First-principles data

ordered Ge0.375Si0.625 in Cm, monoclinic, +0.75% uniaxial strain along [100]
functional: DFT (PBEsol)
a-axis lattice constant: 13.03 Å
cell parameter along the b axis: 3.901 Å
cell parameter along the c axis: 6.739 Å
density: 3.530 g/cm3
average distance from each atom to its closest neighbor: 2.377 Å
minimum first-shell distance around Si: 2.362 Å

Sc2InGaN4 in P3m1, trigonal, P3m1 order with 20% unlike pairs
functional: DFT (PBE)
a-axis lattice constant: 3.473 Å
cell parameter along the c axis: 10.92 Å
density: 4.811 g/cm3
average distance from each atom to its closest neighbor: 2.066 Å

Cr2GaC MAX phase in P6_3/mmc, hexagonal
functional: DFT (PBEsol)
a-axis lattice constant: 2.838 Å
cell parameter along the c axis: 12.39 Å
density: 7.138 g/cm3
average distance from each atom to its closest neighbor: 2.116 Å
minimum first-shell distance around C: 1.948 Å
distance from C to its farthest first-shell neighbor: 1.948 Å
observed: a = 2.88, c = 12.61 Å (MAX phase), density = 6.81 g/cm³ (theoretical density from lattice parameters)

CuZr in Cm, -1% biaxial strain in the (001) plane
functional: DFT (r2SCAN)
a-axis lattice constant: 6.496 Å
cell parameter along the b axis: 8.149 Å
cell parameter along the c axis: 5.350 Å
density: 7.463 g/cm3
average distance from each atom to its closest neighbor: 2.621 Å
minimum first-shell distance around Zr: 2.676 Å
observed: unstrained CuZr (amorphous, metallic glass): density = 7.33 g/cm³